Simulation summary

When cyclo[CCCHCHCH] adsorbed on Al-terminated RuAl(100) precovered with 5.6 Cl per nm² (1.07 nm² cell) is calculated with rev-vdW-DF2 (remark: the layer rearranges into a higher form than its reference, and a lower one may exist; the search may have missed a lower arrangement of the layer), the d_min(C–Al), adsorbate C to surface Al is 1.97 angstrom, the longest C–C bond in the adsorbed species is 1.46 angstrom and the adsorbate C–H bond length is 1.09 angstrom.